aqueous [Zr(C7H4O3)(H2O)6]²⁺, square antiprismatic, singlet, ligand bound by 1 carboxyl O and 1 phenolic O; ligand, in any protonation state: salicylate by ωB97M-V/SMD//B3LYP-D4 with no outer waters → intrinsic atomic orbital charge on Zr 1.81 e, intrinsic atomic orbital charge on the salicylate ligand -1.06 e, mean intrinsic atomic orbital charge per water ligand 0.21 e, intrinsic atomic orbital charge on the most positive H 0.448 e